Formula & Case & Method & Remark & Result \\
\hline
hydroxylated wurtzite ZnO(0001) (5.6 bridging OH nm⁻²) & reaction O-H* + SiH3(NiPr2) → O-SiH3* + HNiPr2 (first ligand exchange), surface cell area 1.08 nm² & rev-vdW-DF2//r²SCAN+rVV10 & r2SCAN+rVV10 missed its lab check on barriers; a barrierless path may exist; other bonds change too; the polar slab has an unscreened field & activation barrier relative to the adsorbed state 0.15 eV; overall barrier height, largest energy difference between any state and a later, higher one, counting desorption 1.05 eV \\
clean (111) surface of platinum & reaction HfCp2Me2 → Hf(C5H5)Me2* + C5H5* (HfCp2Me2 = bis(cyclopentadienyl)dimethylhafnium), 1.07 nm² surface unit cell & optB88-vdW//r²SCAN+rVV10 & r2SCAN+rVV10 missed its lab check on barriers; a higher saddle may lie on the way; a lower, reacted state exists; its electronic state is in doubt & activation energy from the adsorbed state 0.13 eV \\
non-crystalline ZrO2 & reaction Zr-O + H2O → Zr-OH + H-O of one molecule with one Zr-O bond, bond selected as typical, Zr–O distance 2.02 Å, first shell of 7 O for the attacked Zr and 3 Zr for the leaving O, Zr–O–Zr angles involving the bond 107°, 145° & r²SCAN+rVV10 & barely checked against measurements; a learned potential made the glass; other bonds change too; probably about 0.2 eV too low, to judge by coupled cluster on molecules; the search is unsure in glasses with a metal; includes the molecule's move from another atom, where it may react more easily; the attacked bond doesn't fully break & barrier height from the molecule's lowest-energy configuration adjacent to the bond 0.81 eV \\
a-Si3N4 (NH2: 4.3 nm⁻², NH: 4.3 nm⁻²) after Mo(cht)(CO)3(g) → Mo(cht)(CO)2(ads) + CO(g) & reaction Mo(cht)(CO)2* + H2 → MoH(CO)2(cht·H)*, 1.16 nm² surface unit cell & ωB97M-V//r²SCAN+rVV10 & not checked against measurements; a lower path may exist; its edge-sharing tetrahedra may be unusually reactive; one patch of a glass that a learned potential made; the slab has a lower form & activation energy from the adsorbed state 1.13 eV; energy of the transition state with respect to the separated reactants 1.04 eV \\
NH2/OH/NH-terminated amorphous Si2N2O (1.7, 3.4 and 3.4 groups/nm², respectively) & reaction O-H* + B2H6 → O-BH2* + BH3* + H2 (with further changes of bonds), 1.18 nm² surface unit cell & optB88-vdW//r²SCAN+rVV10 & r2SCAN+rVV10 missed its lab check on barriers; a lower path may exist; its edge-sharing tetrahedra may be unusually reactive; one patch of a glass that a learned potential made; other bonds change too; the slab has a lower form & activation energy from the adsorbed state 0.85 eV; energy of the transition state with respect to the separated reactants 0.40 eV \\
a-SiO2 with a free-OH surface coverage of 1.4 groups/nm² & etch step (*O)SiF3 + HF(g) → *OH + SiF4(g) (HF breaking the last Si-O back bond, with a neighbouring group of the surface as the proton's relay; once the site has reacted with 2 HF), at the Si atom initially coordinated to three F at 1.56, 1.57 and 1.58 Å and one O at 1.59 Å, breaking the 1.59 Å bond, 1.45 nm² supercell & HSE06-D3(BJ)//r²SCAN+rVV10 with a ωB97M-V cluster correction & r2SCAN+rVV10 missed its lab check on barriers; a lower path may exist; one patch of a glass that a learned potential made; one site of one small amorphous model; the surface is metastable, as it has a lower form & activation barrier relative to the adsorbed reactants 2.02 eV; energy of the transition state with respect to the infinitely separated reactants 1.60 eV; backward barrier from the surface-bound products 1.86 eV \\
clean (001) surface of germanium with 2×1 periodicity & reaction GeH4(g) → GeH3* + H* (dissociative adsorption; GeH3 goes to the Sn atom and H to the Ge atom) at the two atoms of one dimer (bare Ge and bare Sn), surface cell area 2.56 nm² & r²SCAN+rVV10 & this method missed its lab check on barriers; the saddle covers only part of the step & activation barrier relative to the adsorbed state 0.48 eV; E_TS − E(separated reactants) 0.06 eV \\
clean Si(001)-2×1 with one P atom just underneath the site & reaction BH3(g) → BH2* + H* (dissociative adsorption) at the two atoms of one dimer (bare Si and bare Si), surface cell area 2.36 nm² & rev-vdW-DF2//r²SCAN+rVV10 & r2SCAN+rVV10 missed its lab check on barriers; a higher saddle may lie on the way; the saddle covers only a later part of the step & E_act, measured from the start of the reaction coordinate 0.05 eV; E_TS − E(separated reactants) -1.83 eV; activation energy of the reverse reaction 0.08 eV \\